Simulation summary

Crystal & Space group & Method & Direct excitonic binding energy corrected for screening by lattice polarization [eV] & Direct exciton radius aX (lattice polarisation included) [Å] \\
\hline
rocksalt BaSe & Fm-3m & Pollmann-Büttner model on r²SCAN+rVV10, with the ions' screening & 0.0950 & 8.6 \\
LiInS2 & Pna2_1 & Pollmann-Büttner model on r²SCAN, with the ions' screening & 0.0843 & 11.9 \\
12R-PbI2 & - & Pollmann-Büttner model on r²SCAN+rVV10, with the ions' screening & 0.0586 & 12.1 \\
LiBC & P6_3/mmc & Pollmann-Büttner model on r²SCAN, with the ions' screening & 0.0066 & 71.2 \\
cubic BaZrO3 & - & Pollmann-Büttner model on r²SCAN+rVV10, with the ions' screening & 0.0057 & 15.0 \\
MgCdS2 & Pna21 & Pollmann-Büttner model on r²SCAN, with the ions' screening & 0.0645 & 15.2 \\
KNa5Te3 & I-4m2 & Pollmann-Büttner model on r²SCAN+rVV10, with the ions' screening & 0.1138 & 10.9 \\
CaSnN2 & P6_3/mmc & Pollmann-Büttner model on r²SCAN, with the ions' screening & 0.006 & 56.4 \\
RbCdBr3 & I4/mcm & Pollmann-Büttner model on r²SCAN+rVV10, with the ions' screening & 0.1243 & 8.9 \\